Calculated properties

wurtzite CSn (P6_3mc), +0.75% biaxial strain in the (0001) plane / GGA-PBEsol / me*: 0.09 m_0